gas-phase ion-pair formation e⁻ + ZnEt(NH2) → ZnEt⁺ + NH2⁻ + e⁻ by r²SCAN-D4//ωB97X-D3(BJ) (remark: not checked against measurements) → thermochemical threshold at 0 K 9.94 eV
gas-phase dipolar dissociation e⁻ + Ru(CO)3(PF3) → Ru(CO)2(PF3)⁻ + CO⁺ + e⁻ by PBE0-D3(BJ)//ωB97X-D3(BJ) (remark: not checked against measurements) → thermochemical threshold at 0 K 13.81 eV
loss of I⁻ from ReI3 on gas-phase electron attachment to leave neutral ReI2 by PBE0-D3(BJ)//ωB97X-D3(BJ) (remark: not checked against measurements) → thermochemical threshold at 0 K -0.75 eV
EI fragmentation Sn(SH)4 + e⁻ → [SH]⁺ + Sn(SH)3 + 2e⁻ (gas phase) by r²SCAN-D4//ωB97X-D3(BJ) (remark: not checked against measurements) → thermochemical threshold at 0 K 13.09 eV
OH⁻ formation from WCl(OH) by gas-phase DEA with loss of neutral WCl by CCSD(T)//ωB97X-D3(BJ) (remark: not checked against measurements; a ground state's spin is unsure) → thermochemical threshold at 0 K 3.33 eV
gas-phase dissociative electron attachment e⁻ + MoCpMe(CO) → MoMe(CO) + Cp⁻ by B2GP-PLYP-D3(BJ)//ωB97X-D3(BJ) (remark: not checked against measurements; a ground state's spin is unsure) → thermochemical threshold at 0 K 2.39 eV
gas-phase EI fragmentation MoHF + e⁻ → [MoF]⁺ + H + 2e⁻ by PBE0-D3(BJ)//ωB97X-D3(BJ) (remark: not checked against measurements) → thermochemical threshold at 0 K 10.52 eV
Co(CO)4⁻ formation through loss of neutral SiH3 in DEA to gaseous Co(SiH3)(CO)4 by ωB97M-V//ωB97X-D3(BJ) (remark: not checked against measurements; the double hybrid and the other functionals disagree) → thermochemical threshold at 0 K 0.03 eV